crystal	symmetry	functional	calculated band gap E_g [eV]
Ir2Rh	P-3m1	HISS	0.00